{"formula": "cubic rhodium", "sg": "Fm-3m", "case": "isolated 0.66 nm thick (111) slab, 3-atomic-layer slab, ordered F adsorption on the top side at a coverage of 8 × 10¹⁴ atoms/cm², conduction along [10-1] at 300 K", "xc": "RPBE on rescaled r2SCAN geometries", "remark": "not checked against measurements", "ballistic conductance per unit width [G₀/nm]": 13.4, "ballistic conductance per unit area [×10¹⁵ S/m²]": 1.55, "per-area ballistic conductance ratio (G/A)/(G/A)_bulk": 0.686, "bulk-normalized conductivity (CRTA, same τ as bulk)": 0.469, "fraction of the adsorbate-free film's ballistic conductance along the same lattice direction": 0.764}
{"formula": "NiAl", "sg": "Pm-3m", "case": "free-standing 1.21 nm thick (110) film, 6 atomic layers, with 8.6 O atoms/nm² adsorbed in an ordered layer on the top face, 300 K, current along [001]", "xc": "r2SCAN meta-GGA", "remark": "not checked against measurements", "Sharvin conductance per width G_Sh/W at a Fermi-level offset of -0.2 eV [G₀/nm]": 12.3, "Sharvin conductance per width G_Sh/W at a Fermi-level offset of -0.1 eV [G₀/nm]": 12.3, "Sharvin conductance per width G_Sh/W at a Fermi-level offset of +0.1 eV [G₀/nm]": 11.9, "Sharvin conductance per width G_Sh/W at a Fermi-level offset of +0.2 eV [G₀/nm]": 12.7}
{"formula": "cubic copper", "sg": "Fm-3m", "case": "isolated 1.24 nm thick (111) slab, 6-atomic-layer slab, ordered O adsorption on the top side at a coverage of 9 × 10¹⁴ atoms/cm², conduction along [10-1] at 300 K", "xc": "PBEsol on rescaled r2SCAN geometries", "remark": "not checked against measurements; functionals differ widely on its moments", "ballistic conductance per unit width [G₀/nm]": 11.8, "ballistic conductance per unit area [×10¹⁵ S/m²]": 0.738, "per-area ballistic conductance ratio (G/A)/(G/A)_bulk": 0.624, "bulk-normalized conductivity (CRTA, same τ as bulk)": 0.414, "fraction of the adsorbate-free film's ballistic conductance along the same lattice direction": 0.606}
{"formula": "cubic scandium trialuminide", "sg": "Pm-3m", "case": "isolated 0.72 nm thick (110) slab, 5-atomic-layer slab, Al termination on both surfaces, ordered N overlayer adsorbed on the upper one at a coverage of 4.2 atoms/nm², 300 K, current ∥ [1-10]", "xc": "PBEsol on rescaled r2SCAN geometries", "remark": "not checked against measurements", "ballistic conductance per unit width [G₀/nm]": 3.83, "ballistic conductance per unit area [×10¹⁵ S/m²]": 0.412, "per-area ballistic conductance ratio (G/A)/(G/A)_bulk": 0.715, "bulk-normalized conductivity (CRTA, same τ as bulk)": 0.333, "fraction of the adsorbate-free film's ballistic conductance along the same lattice direction": 0.625}
{"formula": "RhAl", "sg": "Pm-3m", "case": "free-standing 0.45 nm thick (100) film, 3 atomic layers, both faces Al-terminated, 300 K, current along [010]", "xc": "r2SCAN meta-GGA", "remark": "not checked against measurements; the relaxation wasn't fully converged; magnetic here, unlike the bulk, perhaps spuriously; functionals differ widely on its moments", "Sharvin conductance per width G_Sh/W at a Fermi-level offset of -0.2 eV [G₀/nm]": 5.21, "Sharvin conductance per width G_Sh/W at a Fermi-level offset of -0.1 eV [G₀/nm]": 5.37, "Sharvin conductance per width G_Sh/W at a Fermi-level offset of +0.1 eV [G₀/nm]": 5.67, "Sharvin conductance per width G_Sh/W at a Fermi-level offset of +0.2 eV [G₀/nm]": 5.79}
{"formula": "cubic cobalt disilicide", "sg": "Fm-3m", "case": "isolated 1.24 nm thick (100) slab, 9-atomic-layer slab, Si termination on both surfaces, ordered H overlayer adsorbed on the upper one at a coverage of 7.1 atoms/nm², 300 K, current ∥ [001]", "xc": "r2SCAN meta-GGA", "remark": "not checked against measurements", "Sharvin conductance per width G_Sh/W at a Fermi-level offset of -0.2 eV [G₀/nm]": 12.3, "Sharvin conductance per width G_Sh/W at a Fermi-level offset of -0.1 eV [G₀/nm]": 12.4, "Sharvin conductance per width G_Sh/W at a Fermi-level offset of +0.1 eV [G₀/nm]": 11.6, "Sharvin conductance per width G_Sh/W at a Fermi-level offset of +0.2 eV [G₀/nm]": 10.9}
{"formula": "cubic silver", "sg": "Fm-3m", "case": "isolated 2.37 nm thick (111) slab, 10 monolayers, 300 K, transport along [10-1]", "xc": "r2SCAN meta-GGA", "remark": "not checked against measurements", "Sharvin conductance per width G_Sh/W at a Fermi-level offset of -0.2 eV [G₀/nm]": 26.8, "Sharvin conductance per width G_Sh/W at a Fermi-level offset of -0.1 eV [G₀/nm]": 27.2, "Sharvin conductance per width G_Sh/W at a Fermi-level offset of +0.1 eV [G₀/nm]": 27.7, "Sharvin conductance per width G_Sh/W at a Fermi-level offset of +0.2 eV [G₀/nm]": 28.1}
{"formula": "cubic tantalum", "sg": "Im-3m", "case": "isolated 0.48 nm thick (111) slab, 5 monolayers, 300 K, transport along [10-1]", "xc": "r2SCAN meta-GGA", "remark": "not checked against measurements; magnetic here, unlike the bulk, perhaps spuriously; functionals differ widely on its moments", "Sharvin conductance per width G_Sh/W at a Fermi-level offset of -0.2 eV [G₀/nm]": 3.57, "Sharvin conductance per width G_Sh/W at a Fermi-level offset of -0.1 eV [G₀/nm]": 3.00, "Sharvin conductance per width G_Sh/W at a Fermi-level offset of +0.1 eV [G₀/nm]": 4.01, "Sharvin conductance per width G_Sh/W at a Fermi-level offset of +0.2 eV [G₀/nm]": 3.74}
{"formula": "hexagonal ruthenium", "sg": "P63/mmc", "case": "isolated 1.49 nm thick (0001) slab, 7 monolayers, 300 K, transport along [11-20]", "xc": "r2SCAN meta-GGA", "remark": "not checked against measurements", "Sharvin conductance per width G_Sh/W at a Fermi-level offset of -0.2 eV [G₀/nm]": 29.3, "Sharvin conductance per width G_Sh/W at a Fermi-level offset of -0.1 eV [G₀/nm]": 31.4, "Sharvin conductance per width G_Sh/W at a Fermi-level offset of +0.1 eV [G₀/nm]": 29.2, "Sharvin conductance per width G_Sh/W at a Fermi-level offset of +0.2 eV [G₀/nm]": 29.5}
{"formula": "IrAl", "sg": "Pm-3m", "case": "free-standing 2.33 nm thick (110) film, 11 atomic layers, 300 K, current along [001]", "xc": "PBEsol + non-self-consistent spin-orbit coupling on rescaled r2SCAN geometries", "remark": "not checked against measurements", "Sharvin conductance per width G_Sh/W at a Fermi-level offset of -0.2 eV [G₀/nm]": 14.3, "Sharvin conductance per width G_Sh/W at a Fermi-level offset of -0.1 eV [G₀/nm]": 13.1, "Sharvin conductance per width G_Sh/W at a Fermi-level offset of +0.1 eV [G₀/nm]": 12.5, "Sharvin conductance per width G_Sh/W at a Fermi-level offset of +0.2 eV [G₀/nm]": 13.5}
{"formula": "cubic iridium", "sg": "Fm-3m", "case": "isolated 0.39 nm thick (100) slab, 2 monolayers, 300 K, transport along [001]", "xc": "r2SCAN meta-GGA", "remark": "not checked against measurements; the relaxation wasn't fully converged; magnetic here, unlike the bulk, perhaps spuriously; functionals differ widely on its moments", "Sharvin conductance per width G_Sh/W at a Fermi-level offset of -0.2 eV [G₀/nm]": 10.6, "Sharvin conductance per width G_Sh/W at a Fermi-level offset of -0.1 eV [G₀/nm]": 10.8, "Sharvin conductance per width G_Sh/W at a Fermi-level offset of +0.1 eV [G₀/nm]": 10.1, "Sharvin conductance per width G_Sh/W at a Fermi-level offset of +0.2 eV [G₀/nm]": 9.67}
{"formula": "RuSi", "sg": "Pm-3m", "case": "free-standing 1.77 nm thick (111) film, 21 atomic layers, both faces Si-terminated, 300 K, current along [1-21]", "xc": "RPBE on rescaled r2SCAN geometries", "remark": "not checked against measurements", "ballistic conductance per unit width [G₀/nm]": 10.4, "ballistic conductance per unit area [×10¹⁵ S/m²]": 0.450, "per-area ballistic conductance ratio (G/A)/(G/A)_bulk": 1.01, "bulk-normalized conductivity (CRTA, same τ as bulk)": 0.776}
{"formula": "tetragonal niobium arsenide", "sg": "I41md", "case": "isolated 1.18 nm thick (001) slab, 8 atomic planes, different top and bottom terminations (top: Nb), ordered array of 8.3 O adatoms per nm² on the upper surface, at 300 K, current flow in the poorer-conducting in-plane ⟨100⟩ direction", "xc": "PBEsol on rescaled r2SCAN geometries", "remark": "not checked against measurements", "ballistic conductance per unit width [G₀/nm]": 5.02, "ballistic conductance per unit area [×10¹⁵ S/m²]": 0.333, "per-area ballistic conductance ratio (G/A)/(G/A)_bulk": 6.13, "bulk-normalized conductivity (CRTA, same τ as bulk)": 5.12, "fraction of the adsorbate-free film's ballistic conductance along the same lattice direction": 0.814}
{"formula": "MoP", "sg": "P-6m2", "case": "free-standing 1.43 nm thick (0001) film, 9 atomic layers, both faces Mo-terminated, 300 K, current along [11-20]", "xc": "PBEsol on rescaled r2SCAN geometries", "remark": "not checked against measurements", "ballistic conductance per unit width [G₀/nm]": 11.4, "ballistic conductance per unit area [×10¹⁵ S/m²]": 0.619, "per-area ballistic conductance ratio (G/A)/(G/A)_bulk": 0.986, "bulk-normalized conductivity (CRTA, same τ as bulk)": 0.596}
{"formula": "tetragonal molybdenum disilicide", "sg": "I4/mmm", "case": "isolated 0.78 nm thick (001) slab, conduction along [110] at 300 K, slab of 6 atomic layers cleaved to leave Si 1.29 Å above the underlying Mo plane on each face, ordered array of 9.7 F adatoms per nm² on the upper face", "xc": "PBEsol on rescaled r2SCAN geometries", "remark": "not checked against measurements", "Sharvin conductance per width G_Sh/W at a Fermi-level offset of -0.2 eV [G₀/nm]": 4.79, "Sharvin conductance per width G_Sh/W at a Fermi-level offset of -0.1 eV [G₀/nm]": 4.83, "Sharvin conductance per width G_Sh/W at a Fermi-level offset of +0.1 eV [G₀/nm]": 7.52, "Sharvin conductance per width G_Sh/W at a Fermi-level offset of +0.2 eV [G₀/nm]": 5.59}
{"formula": "hexagonal tantalum nitride", "sg": "P-6m2", "case": "isolated 0.72 nm thick (0001) slab, 5-atomic-layer slab, Ta termination on both surfaces, ordered Cl overlayer adsorbed on the upper one at a coverage of 6.7 atoms/nm², 300 K, current ∥ [11-20]", "xc": "PBEsol + non-self-consistent spin-orbit coupling on rescaled r2SCAN geometries", "remark": "not checked against measurements; a slightly lower magnetic state may exist; the adsorbed atoms are so close that they probably repel and overlap", "ballistic conductance per unit width [G₀/nm]": 4.32, "ballistic conductance per unit area [×10¹⁵ S/m²]": 0.467, "per-area ballistic conductance ratio (G/A)/(G/A)_bulk": 24.6, "bulk-normalized conductivity (CRTA, same τ as bulk)": 21.6}
{"formula": "hexagonal tungsten carbide", "sg": "P-6m2", "case": "isolated 1.17 nm thick (11-20) slab, 8 monolayers, 300 K, transport along [0001]", "xc": "RPBE on rescaled r2SCAN geometries", "remark": "not checked against measurements; functionals differ widely on its moments", "Sharvin conductance per width G_Sh/W at a Fermi-level offset of -0.2 eV [G₀/nm]": 5.54, "Sharvin conductance per width G_Sh/W at a Fermi-level offset of -0.1 eV [G₀/nm]": 6.17, "Sharvin conductance per width G_Sh/W at a Fermi-level offset of +0.1 eV [G₀/nm]": 8.35, "Sharvin conductance per width G_Sh/W at a Fermi-level offset of +0.2 eV [G₀/nm]": 8.86}
{"formula": "tetragonal tantalum arsenide", "sg": "I41md", "case": "isolated 1.72 nm thick (100) slab, 10 monolayers, 300 K, transport along [010]", "xc": "PBEsol on rescaled r2SCAN geometries", "remark": "not checked against measurements", "ballistic conductance per unit width [G₀/nm]": 3.04, "ballistic conductance per unit area [×10¹⁵ S/m²]": 0.137, "per-area ballistic conductance ratio (G/A)/(G/A)_bulk": 3.39, "bulk-normalized conductivity (CRTA, same τ as bulk)": 1.72}
{"formula": "hexagonal cobalt", "sg": "P63/mmc", "case": "isolated 2.97 nm thick (0001) slab, 15 monolayers, 300 K, transport along [11-20]", "xc": "r2SCAN on rescaled PBEsol geometries", "remark": "not checked against measurements", "Sharvin conductance per width G_Sh/W at a Fermi-level offset of -0.2 eV [G₀/nm]": 38.1, "Sharvin conductance per width G_Sh/W at a Fermi-level offset of -0.1 eV [G₀/nm]": 39.0, "Sharvin conductance per width G_Sh/W at a Fermi-level offset of +0.1 eV [G₀/nm]": 41.2, "Sharvin conductance per width G_Sh/W at a Fermi-level offset of +0.2 eV [G₀/nm]": 43.4}
{"formula": "orthorhombic platinum silicide", "sg": "Pnma", "case": "isolated 0.9 nm thick (010) slab, 5 monolayers, 300 K, transport along [001]", "xc": "RPBE on rescaled r2SCAN geometries", "remark": "not checked against measurements", "ballistic conductance per unit width [G₀/nm]": 2.73, "ballistic conductance per unit area [×10¹⁵ S/m²]": 0.231, "per-area ballistic conductance ratio (G/A)/(G/A)_bulk": 0.602, "bulk-normalized conductivity (CRTA, same τ as bulk)": 0.282}
{"formula": "cubic titanium nitride", "sg": "Fm-3m", "case": "isolated 0.45 nm thick (110) slab, 3 monolayers, 300 K, transport along [001]", "xc": "RPBE on rescaled r2SCAN geometries", "remark": "not checked against measurements", "ballistic conductance per unit width [G₀/nm]": 4.87, "ballistic conductance per unit area [×10¹⁵ S/m²]": 0.832, "per-area ballistic conductance ratio (G/A)/(G/A)_bulk": 0.758, "bulk-normalized conductivity (CRTA, same τ as bulk)": 0.438}
{"formula": "PtAl", "sg": "P213", "case": "free-standing 0.84 nm thick (111) film, 12 atomic layers, unlike faces with the top one Pt-terminated and cut 0.87 Å above the next Al layer, 300 K, current along [10-1]", "xc": "RPBE on rescaled r2SCAN geometries", "remark": "not checked against measurements", "ballistic conductance per unit width [G₀/nm]": 3.39, "ballistic conductance per unit area [×10¹⁵ S/m²]": 0.307, "per-area ballistic conductance ratio (G/A)/(G/A)_bulk": 1.36, "bulk-normalized conductivity (CRTA, same τ as bulk)": 0.729}
{"formula": "NiSi2", "sg": "Fm-3m", "case": "free-standing 0.62 nm thick (111) film, 6 atomic layers, both faces Si-terminated and cut 0.78 Å above the next Ni layer, with 8 Cl atoms/nm² adsorbed in an ordered layer on the top face, 300 K, current along [1-21]", "xc": "RPBE on rescaled r2SCAN geometries", "remark": "not checked against measurements", "Sharvin conductance per width G_Sh/W at a Fermi-level offset of -0.2 eV [G₀/nm]": 6.54, "Sharvin conductance per width G_Sh/W at a Fermi-level offset of -0.1 eV [G₀/nm]": 6.94, "Sharvin conductance per width G_Sh/W at a Fermi-level offset of +0.1 eV [G₀/nm]": 3.73, "Sharvin conductance per width G_Sh/W at a Fermi-level offset of +0.2 eV [G₀/nm]": 3.49}
{"formula": "cubic gold", "sg": "Fm-3m", "case": "isolated 3.1 nm thick (100) slab, 15 monolayers, 300 K, transport along [001]", "xc": "r2SCAN meta-GGA", "remark": "not checked against measurements", "Sharvin conductance per width G_Sh/W at a Fermi-level offset of -0.2 eV [G₀/nm]": 32.5, "Sharvin conductance per width G_Sh/W at a Fermi-level offset of -0.1 eV [G₀/nm]": 33.0, "Sharvin conductance per width G_Sh/W at a Fermi-level offset of +0.1 eV [G₀/nm]": 33.1, "Sharvin conductance per width G_Sh/W at a Fermi-level offset of +0.2 eV [G₀/nm]": 33.4}